DFT results

formula & space group & case & theory & remark & result \\
\hline
Bi2O2Te & I4/mmm & +1.6% biaxial strain in the (100) plane & DFT (LDA) & - & average DOS within approximately ±0.2 eV of the Fermi level 0.070 states/eV per atom \\
AlCoNiCu & Pmmm, No. 47 & - & DFT (LDA) & doubtful: it relaxed to a cell whose proportions differ from the given one's by over 8% & formation energy per atom -0.31 eV atom⁻¹ \\